DFT results

According to r2SCAN meta-GGA, Mg$_{17}$ScGe$_{9}$ [I-4m2] has a magnetization M of 0.00 μB/atom.
According to r2SCAN meta-GGA, Sn$_{2}$Ca$_{8}$Te$_{9}$ [R-3m] has a magnetization M of 0.00 μB/atom.